Computed values

W4Te3SSe4 in Pm
functional: rev-vdW-DF2
enthalpy of mixing ΔH_mix from the Pm end members WSSe and WTeSe: -2.397 meV per atom